Simulation summary

Compound  Case  Functional  Remark  Result
hydroxylated α-Al2O3(0001) slab with 15.3 bridging OH per nm² of surface  ordered monolayer of the silanetriol C18H40O3Si (O-H* + R-Si(OH)3 → O-Si(OH)2R* + H2O, R = octadecyl), Γ = 3.41 molecules nm⁻², 2/cell  rev-vdW-DF2  the silanes aren't cross-linked  number of gauche defects in the tails 0 per cell; average number of molecule–surface bonds 1 per molecule; mean Si_ads–O_surf bond length 1.66 Å
Cu(111) (clean surface)  ordered monolayer of the amine C18H39N (R-NH2 → RNH2*, R = octadecyl), Γ = 3.64 molecules nm⁻², 1/cell  rev-vdW-DF2  -  number of gauche defects in the tails 0 per cell; average number of molecule–surface bonds 1 per molecule; N–Cu adsorption bond length (N of the molecule, Cu of the surface) 2.18 Å
Mo(110) (clean surface)  ordered monolayer of the amine C12H27N (R-NH2 → RNH2*, R = dodecyl), Γ = 3.58 molecules nm⁻², 1/cell  rev-vdW-DF2  -  number of gauche defects in the tails 0 per cell; average number of molecule–surface bonds 1 per molecule; N–Mo adsorption bond length (N of the molecule, Mo of the surface) 2.31 Å